Calculated properties

baddeleyite-type hafnium(IV) oxide, $\mathrm{Nb_{Hf}}$-$\mathrm{Si_{Hf}}$ pair, net charge +1 e | r²SCAN (remark: such values missed their lab check, which had only other elements) | initial-state Hf 4f core-level binding energy shift relative to the pristine crystal for an atom 2.9 Å from the defect center 0.43 eV | initial-state Hf 4f core-level binding energy shift relative to the pristine crystal for an atom 4.5 Å from the defect center 0.49 eV | initial-state Hf 4f core-level binding energy shift relative to the pristine crystal for an atom 4.6 Å from the defect center 0.09 eV